Q: What does DFT-LDA give for PdAu4Sn (C2/m) (+1.5% biaxial strain in the (010) plane)?
A: The calculated band gap is 0.00 eV.

Task: estimate the MACE-MPA-0 (machine-learned potential) result for In2SeMoO8 (Cmmm).
Answer: volume 12.7 Å³/atom

Q: What does HSE06 hybrid DFT give for CaTi2N3 (Immm, No. 71)?
A: The lowest optical phonon at the zone centre (negative if imaginary) is 144.3 cm⁻¹.

Q: What does GGA-PBEsol give for Cs2GeSeTe (P2_1/m, No. 11)?
A: The energy of formation is -0.76 eV/atom.